* rhombohedral SnSiO₄ in #166: MACE-MPA-0 (machine-learned potential) ΔHf -2.0 eV per atom
* Ca2CuBiO4 in P4/mmm: PBE+D3(BJ) (remark: doubtful: it includes the strain energy of another functional's geometry) ΔHf -1.6 eV per atom